hexagonal Nb2SSe3 in P-6m2, no. 187, neutral S on the Se site (site 1 of 3), 36-atom supercell by PBE+D3(BJ) → avg. 1NN radial relaxation around the defect (+ outward, − inward) -0.040 Å, maximum displacement of a host atom from its unrelaxed position 0.041 Å
demicheleite-(I) (BiSI) in Pnma, neutral Bi-on-S antisite, 24-atom cell by r2SCAN+D3(BJ) → avg. 1NN radial relaxation around the defect (+ outward, − inward) 0.107 Å, maximum displacement of a host atom from its unrelaxed position 0.285 Å